Simulation summary

GeSi<sub>2</sub>N<sub>4</sub> (space group R3m, #160) by r2SCAN → theoretical largest energy gap near the Fermi level 3.230 eV, theoretical E<sub>gap</sub> (HOMO-LUMO) 3.230 eV
cubic perovskite potassium nickel trifluoride (space group Pm-3m, #221), substitutional Cu on the Ni site (CuNi), substituted fraction x = 1/6 by PBE → theoretical largest energy gap near the Fermi level 0.478 eV, theoretical E<sub>gap</sub> (HOMO-LUMO) 0.024 eV; vs experimental value: undoped KNiF3 (cubic perovskite, Pm-3m): band gap 6.2 eV (approximate value)
CuI (space group P3m1) by GFN1-xTB (tight binding) (remark: doubtful: it relaxed to a cell whose proportions differ from the given one's by over 8%) → theoretical largest energy gap near the Fermi level 3.078 eV, theoretical E<sub>gap</sub> (HOMO-LUMO) 3.078 eV; vs experimental value: CuI (F-43m): band gap 2.95 eV (298 K)
CsMnSb (space group P4/nmm) by PBEsol → theoretical largest energy gap near the Fermi level 0.602 eV, theoretical E<sub>gap</sub> (HOMO-LUMO) 0.602 eV
B<sub>3</sub>As<sub>2</sub>Sb (space group P3m1, #156), neutral As vacancy (VAs) (site 1 of 2), supercell size: 24 atoms by PBEsol → theoretical largest energy gap near the Fermi level 0.576 eV, theoretical E<sub>gap</sub> (HOMO-LUMO) 0.576 eV
TeSe (space group P2, #3), neutral Se vacancy (VSe) (next to 1 Se and 1 Te), supercell size: 24 atoms by r2SCAN+D3(BJ) → theoretical largest energy gap near the Fermi level 0.343 eV, theoretical E<sub>gap</sub> (HOMO-LUMO) 0.000 eV; vs experimental value: undoped Se0.5Te0.5 (alloy, P3121): optical gap 0.75 eV (approximate, nominal composition, optical absorption)
ordered MgS<sub>0.5</sub>Se<sub>0.5</sub> (space group I-4m2, #119), neutral S vacancy (VS), supercell size: 32 atoms by PBE → theoretical largest energy gap near the Fermi level 1.472 eV, theoretical E<sub>gap</sub> (HOMO-LUMO) 1.472 eV
BiSb<sub>3</sub>Se<sub>6</sub>, neutral Se vacancy (VSe) (site 1 of 6) in a sheet, supercell size: 20 atoms by HSE03 → theoretical largest energy gap near the Fermi level 0.518 eV, theoretical E<sub>gap</sub> (HOMO-LUMO) 0.518 eV
KSbSe<sub>2</sub> (space group P2/c, #13), substitutional Bi on the Se site (BiSe) (site 2 of 2), substituted fraction x = 1/16 by LDA → theoretical largest energy gap near the Fermi level 0.469 eV, theoretical E<sub>gap</sub> (HOMO-LUMO) 0.233 eV
BTO (space group Pm, #6), at a (001) biaxial strain of -1% by B3LYP → theoretical largest energy gap near the Fermi level 3.637 eV, theoretical E<sub>gap</sub> (HOMO-LUMO) 3.637 eV; vs experimental value: unstrained BaTiO3 (P4mm): band gap 3.3 eV
CaZnO<sub>2</sub> (space group P3m1, #156), neutral Zn-on-Ca antisite defect (ZnCa) (site 1 of 3), supercell size: 36 atoms by r2SCAN → theoretical largest energy gap near the Fermi level 1.883 eV, theoretical E<sub>gap</sub> (HOMO-LUMO) 1.883 eV
Zr<sub>3</sub>GeO<sub>8</sub> (space group I-42m, #121) by HSEsol → theoretical largest energy gap near the Fermi level 5.664 eV, theoretical E<sub>gap</sub> (HOMO-LUMO) 5.664 eV